DFT results

r²SCAN gives an O atom (bonded to 4 In and 1 Zn; to 3 In without the defect; 3.55 Å from the defect) at an O vacancy holding one H (charge -1; as H on metal; the missing O was bonded to 2 In and 1 Ga; nearest metals In at 1.6 Å, In at 2.1 Å, Ga at 2.4 Å, Zn at 3.6 Å and In at 3.9 Å) in amorphous In-Ga-Zn oxide (In:Ga:Zn = 10:1:1) (remark: not checked against measurements; a learned potential made the glass; it may ionize in a larger cell; metals trap two of the electrons, and in HSE06 such forms are almost never as stable as charge +1; without the cell's charged background, about 0.2 eV higher per unit of positive charge; with the core hole its sign may differ) an initial-state O 1s core-level binding energy shift relative to the O average in the defect-free film of -0.21 eV and a defect-induced initial-state shift in the O 1s binding energy of the same atom of 0.11 eV.

transition-state theory with Eckart tunneling on r2SCAN-D4//ωB97X-D3(BJ) predicts that the gas-phase protolysis Ga(C2H5)2F + HF → Ga(C2H5)F2 + C2H6 (remark: the same calculation in ωB97M-V missed its lab check on rates) has a log₁₀[k∞(100 °C)/(cm³ molec⁻¹ s⁻¹)] of -14.3, a log₁₀[k∞(200 °C)/(cm³ molec⁻¹ s⁻¹)] of -14.1, a log₁₀[k∞(300 °C)/(cm³ molec⁻¹ s⁻¹)] of -13.8 and a log₁₀[k∞(400 °C)/(cm³ molec⁻¹ s⁻¹)] of -13.7.

r2SCAN ΔSCF predicts that Liᵢ–Li(Zn) in wurtzite ZnO (charge 0, atom: Li with 3 O at 1.81 to 1.96 Å, 1 Li at 2.07 Å and 4 Zn at 2.58 to 2.67 Å, part of the defect) (remark: such values missed their lab check, which had only other elements) has a ΔEB(Li 1s) relative to Li_Zn (q = -1) of 1.64 eV, an initial-state component of the Li 1s XPS chemical shift, referenced to lithium substituting for zinc in the -1 charge state of 1.87 eV and a final-state contribution to the Li 1s core-level shift relative to Li on the Zn site in charge state -1 of -0.23 eV.

PBEsol on HSE06 geometries predicts that the Ag(Si) defect in zincblende SiGe (an ordered alloy, charge 0, spin 1/2, about Cs symmetry, nucleus: Ge with 3 Si at 2.36 to 2.38 Å and 1 Ag at 2.47 Å, 4.09 Å from the atom with the most spin) (remark: not the lowest state that a search found; not HSE06's ground state; may be spin-contaminated; sensitive to the k-mesh) has a Voronoi spin population of the atom of 0.055 electrons.

PBEsol on HSE06 geometries predicts that C(O)–C(O) in alpha-Al₂O₃ (R3̄c, rhombohedral) (charge -1, spin 1/2, about C1 symmetry, nucleus: O with 4 Al at 1.83 to 2.10 Å, 3.56 Å from the atom with the most spin) has a Fermi contact hyperfine coupling a_iso of ¹⁷O of -10.9 MHz, an anisotropic part b of the ¹⁷O hyperfine interaction (A∥ = a_iso + 2b) of -2.28 MHz and a Voronoi spin population of the atom of 0.015 electrons.

r²SCAN predicts that a metal with a share of the trapped electrons at an O vacancy holding one H (charge -1; with two electrons trapped on metals) in amorphous In-Ga-Zn-O (In:Ga:Zn = 1:1:2) (remark: such values missed their lab check; a learned potential made the glass; some sites may ionize in a larger cell; some sites include a lasting rearrangement of the glass; most sites are probably less stable than at charge +1) has a mean absolute ⁷¹Ga NQCC (C_Q) across 12 sites where that atom is Ga of 22.5 MHz, a ⁷¹Ga QCC magnitude (C_Q), min. of 12 sites where the metal is Ga of 14.0 MHz, a largest absolute ⁷¹Ga NQCC (C_Q) across 12 sites where that atom is Ga of 32.5 MHz and a 1σ variability of the ⁷¹Ga QCC magnitude (C_Q) among 12 Ga sites of 5.8 MHz.

optB88-vdW//rev-vdW-DF2 predicts that the reaction Al(N(CH3)2)(dmap)* → Al(dmap)* + N(CH3)2* on Al/Cu-terminated θ-CuAl2(101) (dmap: 1-dimethylamino-2-propoxide) (remark: this method puts whole depositions too far uphill) has an energy of reaction with all species adsorbed separately of 0.11 eV.

r²SCAN gives interstitial hydrogen (Hᵢ) diffusion in Nb₄N₃ (I4/mmm, tetragonal) (at the highest saddle for diffusion in three dimensions, H next to 1 N) a shortest hydrogen-nitrogen distance of 1.04 angstrom, a H offset from the nearest ideal N position of 1.01 angstrom and a hydrogen hopping distance of 5.35 angstrom.

r2SCAN+rVV10 gives Mg and Hf co-doped wurtzite AlN (16.7% and 16.7% of cation sites, respectively) ((0001) film at +1% biaxial strain, one quasi-random Al32Mg8Hf8N48 cell, uniform polarization reversal through the layered hexagonal structure) (remark: not checked against measurements) a polarization switching barrier of 191.8 meV per formula unit, an energy of the switched state relative to the initial state, with the dopant sites unchanged of -6.1 meV per formula unit and a Ps along c (ΔP/2) of 109.9 μC/cm².

r²SCAN predicts that Nᵢ–Hᵢ in w-AlN (charge +1, C1 symmetry, atom: the defect's H, with 1 N as neighbours) has an on-site force constant along the stiffest axis (all other atoms fixed) of 35.0 eV/Å², a second-largest eigenvalue of the single-atom Hessian (all other atoms frozen) of 8.05 eV/Å², an on-site force constant along the softest direction (all other atoms fixed) of 4.06 eV/Å² and a harmonic zero-point energy difference (H minus D) of 99 meV.

RPBE gives a single antimony adatom at an A-type step, with its square microfacet, on Pt(111) (remark: not checked against measurements) an Ead at the lower side of the step edge (isolated-atom reference, negative = stable) of -4.667 eV.

r2SCAN ΔSCF on r2SCAN+rVV10 geometries predicts that an I atom (in I3Si; bonded to Si; one of 2 alike) of reacted SiI4 (split into I3Si (on Hf and O) and I (on Hf)) on hydroxylated (1̄11) surface of monoclinic HfO₂ with 2.3 terminal and 2.3 bridging OH groups per nm² (coverage 0.76 per nm²) (remark: not checked against measurements; other products may be lower) has a ΔBE(I 3d5/2) vs. I bonded to Si in SiI₄(g) of -0.94 eV, an I 3d5/2 BE shift, initial-state part (reference: I bonded to Si in gas-phase SiI₄) of -0.03 eV and a final-state effect on the I 3d5/2 core-electron binding energy shift from I bonded to Si in gaseous SiI₄ of -0.91 eV.

PBEsol gives Ni-Si divacancy in NiSi (Pnma) (remark: the same calculation in r2SCAN missed its lab check on diffusion in compounds; the path runs obliquely to this direction) a migration energy along a of 1.02 eV and an Ea for diffusion ∥ a, including the formation energy, stoichiometric material at 300 °C of 3.60 eV.

rev-vdW-DF2//r2SCAN+rVV10 predicts that the reaction Pb* + 2 F* + 2 CH4(g) → Pb vacancy + Pb(CH3)2(g) + 2 HF(g) at a top Pb atom (originally bonded to 7 F) on β-PbF₂(111) slab (1.35 nm² cell) (remark: r2SCAN+rVV10 missed its lab check on which materials etch; may include a rearrangement of the surface; the vacancy's form may be peculiar to r2SCAN+rVV10) has an overall reaction energy, normalised to the number of atoms removed of 6.38 eV.

BEEF-vdW on rev-vdW-DF2 geometries gives an ordered monolayer of the alcohol C12H26O (R-OH → RO* + H*, R = dodecyl, H* on a surface anion) on unmodified RuO₂ (110) surface (5.1 molecules per nm², 2 per cell) (remark: not checked against measurements; r2SCAN+rVV10's magnetism here may be an artefact) a substrate workfunction (WF) before SAM deposition of 5.78 eV.

r²SCAN gives an α-In₂Se₃-type single layer of AlGaSSe₂ whose five atomic planes run Se, Al, S, Ga, Se from the bottom up (the polar form is the one with its fourfold metal below, in a form that is polar, but stacked as AbBaC, on its own relaxed lattice) (remark: not checked against measurements; the polar form is unstable) an energy difference ΔE with respect to the polar phase of 1.66 meV per 5-atom cell.

HSE06 ΔSCF on r2SCAN+rVV10 geometries gives an F atom (bonded to Si of the surface; F-surface Si 1.61 Å) of reacted MoF6 (split into F3Mo (on N) and 3 × F (on Si)) on bare β-Si3N4(0001) (coverage 0.67 per nm²) (remark: its lab check passed, but had no case like this; the surface is metastable, as it has a lower form; other products may be lower) a BE(F 1s) relative to E_vac of the surface prior to adsorption (single-line experimental calibration) of 691.97 eV.

HSE06 gives V_O + H near the interface of a-Hf₀.₅Zr₀.₅O₂ on a-SiO₂ (0.3 Å into the amorphous Hf0.5Zr0.5O2 from interface 1) (remark: one site in one model; this method missed its lab check) a one third of the trace of the 91Zr hyperfine tensor A, atom with the most spin, charge state 0 of 96.6 MHz.

r2SCAN on PBEsol geometries predicts that randomly placed Ta atoms on Ti sites in TiN (Fm-3m) (12.0 per 100 lattice sites, or 24% of the Ti sites) has a density of states at the Fermi level of 0.43 states/(eV atom).

TASK on r2SCAN geometries gives F-43m 3C-SiC with 1.56% Zn occupancy of the C site (7.6×10²⁰ cm⁻³) (periodic array of neutral dopants, at the undoped r2SCAN lattice, no spin-orbit coupling) (remark: not checked against measurements; one dopant per cell can't show mixed charge states) a free-carrier-to-dopant ratio n_free/N_dop (carriers in host bands) of 0.00.

r²SCAN gives an O atom (bonded to 2 In and 1 Ga; 3.28 Å from the defect) at interstitial H (charge -1; as a hydroxyl; nearest metals Zn at 2.4 Å, In at 2.6 Å, In at 2.7 Å, In at 3.0 Å and In at 3.3 Å) in amorphous In-Ga-Zn-O (In:Ga:Zn = 4:1:1) (remark: not checked against measurements; a learned potential made the glass; metals trap two of the electrons, and in HSE06 such forms are almost never as stable as charge +1; includes a lasting rearrangement of the glass; without the cell's charged background, about 0.2 eV higher per unit of positive charge; with the core hole its sign may differ) an initial-state O 1s core-level binding energy shift relative to the O average in the defect-free film of 0.12 eV and a defect-induced initial-state shift in the O 1s binding energy of the same atom of 0.10 eV.

r²SCAN gives W_Ga defect near the interface between amorphous Al₂O₃ and the amorphous InGa₃Zn₂O₈ beneath it (0.6 Å into the amorphous InGa3Zn2O8 from interface 1, at a site bonded to 4 O, Fermi level at the VBM of amorphous InGa3Zn2O8, against bcc W and α-Ga) (remark: one site in one model; includes a wider rearrangement of the stack; not converged with the cell's size; not checked against measurements) a ΔHf (q = +2) of -3.31 eV.

rev-vdW-DF2 on r2SCAN+rVV10 geometries predicts that the reaction Si-O + HCl → Si-Cl + H-O of one molecule with one Si-O bond in amorphous SiOₓ with x = 1.5 (modelled as Si44O66) (at one 1.63 Å bond picked for a low product, with the attacked Si bonded to 4 O, and the leaving O to 2 Si at an angle of 153° to the bond) (remark: not checked against measurements; the glass is a bond-switching model) has an encounter complex energy relative to the infinitely separated molecule and glass of -0.02 eV.

DD-PBE0 on HSE06 geometries predicts that V(B)–S(N) in BN (F4̄3m, cubic) (charge -1, spin 1/2, about C3v symmetry) has a total boron spin population of 0.06 electrons, a total nitrogen spin population of 0.61 electrons and a total sulfur spin population of 0.32 electrons.

PBEsol on HSE06 geometries gives V(Ge)–C(Ge) in diamond-cubic Ge (at the measured lattice, charge -2, spin 1, about Cs symmetry, nucleus: Ge with 4 Ge at 2.44 to 2.48 Å, 3.55 Å from the atom with the most spin) (remark: the isotropic part lacks core polarization) an isotropic ⁷³Ge hyperfine constant of -4.29 MHz and a ⁷³Ge axial hyperfine parameter b (defined by A∥ = a + 2b) of -0.94 MHz.

r2SCAN + T-matrix and Boltzmann transport gives the Mg(Zn) defect in GaInZnO₄ (R3m, rhombohedral) (ordered model, neutral, 1e20 defects/cm³) (remark: this method missed its lab check; the real, disordered material conducts heat much less well) a κL ∥ c at 300 K of 16.8 W/m·K.

r2SCAN-D4/SMD//B3LYP-D4 gives Si-H scission by F⁻ (aq., SiH(SiH₃)₂-H cluster for Si) (no further explicit waters, etchant at 1 mol/L, associative path) (remark: this method missed its lab check; the change with temperature is unreliable; rough, as its top isn't a saddle; with so few waters the barrier may be far off) a log10 of the pseudo-first-order Eyring rate constant per bond in s⁻¹ at 80 °C and 1 mol/L etchant of -0.7.

harmonic transition-state theory on rev-vdW-DF2 predicts that the reaction Rh(hfac)(CO)2* → Rh(CO)2* + hfac* on Rh(111) precovered with 10.2 Si per nm² (1.57 nm² cell, hfac: hexafluoroacetylacetonate) (remark: this method missed its lab check on clean surfaces' barriers; may be too fast, as any rise to the separated fragments isn't counted) has a reactive sticking coefficient at 300 °C (log10) of 0.0.

harmonic transition-state theory on r2SCAN+rVV10//rev-vdW-DF2 predicts that the SiH₃CH₃* → CH₃* + SiH₃* step on Si-terminated tetragonal-phase MoSi₂(112) at an I pre-coverage of 5.6 nm⁻² (1.24 nm² cell) (remark: the same calculation in rev-vdW-DF2 missed its lab check on clean surfaces' barriers; the barrier may be far too high, as the path may not begin at the reactant's lowest pose; the surface itself rearranges; the layer rearranges into a higher form than its reference, and a lower one may exist; the search may have missed a lower arrangement of the layer) has a log10 of the unblocked reaction probability per gas-surface encounter at 300 °C (no blocking by the layer) of -21.3.

r2SCAN with a full core hole predicts that a hydroxyl's O at interstitial H (charge +1) in amorphous In-Ga-Zn-O (In:Ga:Zn = 1:3:6) (remark: such values missed their lab check; a learned potential made the glass; some sites aren't minima in HSE06; some sites include a lasting rearrangement of the glass) has a 1-standard-deviation spread in the center of gravity of the O K-edge absorption spectrum over 31 sites of 0.25 eV, a normalized first moment of the O K-edge XAS (528 to 548 eV, 1 eV broadening, aligned to the measured ZnO peak), averaged across the 7 sites with bonds to 1 Ga and 1 Zn of 539.55 eV, a normalized first moment of the O K-edge XAS (528 to 548 eV, 1 eV broadening, aligned to the measured ZnO peak), averaged across the 3 sites with bonds to 1 Ga and 2 Zn of 539.58 eV, a normalized first moment of the O K-edge XAS (528 to 548 eV, 1 eV broadening, aligned to the measured ZnO peak), averaged across the 3 sites with bonds to 1 In and 1 Zn of 539.29 eV, a normalized first moment of the O K-edge XAS (528 to 548 eV, 1 eV broadening, aligned to the measured ZnO peak), averaged across the 6 sites with bonds to 1 In and 2 Zn of 539.39 eV and an O K-edge XAS centroid (528–548 eV, 1 eV broadening, calibrated to the measured ZnO peak, averaged over the 8 O sites bonded to 3 Zn) of 539.56 eV.

PBEsol ΔSCF on r2SCAN+rVV10 geometries predicts that an O atom (in C2H5OSi; bonded to C and Si) of the adsorbed product of the step O-H* + (O)2Si(OEt)2* → (O)3Si(OEt)* + EtOH (earlier: Si(OEt)4 binds at O-H and loses OEt as EtOH, then the grafted group loses OEt as EtOH to another O-H) on a-SiO₂ (4.1 OH/nm²) (coverage 0.69 per nm²) (remark: not checked against measurements; one small patch, and a learned potential made the glass; the surface is metastable, as it has a lower form; the product may have lower forms) has an O 1s core-level shift relative to O bonded to C and Si in gas-phase TEOS of 0.21 eV.

rev-vdW-DF2 predicts that the surface reaction CH₃C_ads → CH₂C_ads + H_ads on RuAl(110), Al/Ru termination (remark: not checked against measurements) has an energy of reaction with all species adsorbed separately of 0.10 eV.